{"formula": "NaPdF3", "sg": "Pnma", "xc": "HSE06", "computed minimum direct band gap [eV]": 3.85}